Computed values

According to PBEsol+D3(BJ), MgCdIn4O8 (F-43m) has a mixing energy relative to CdIn2O4 and MgIn2O4 in the Fd-3m structure of 9.454 meV atom⁻¹.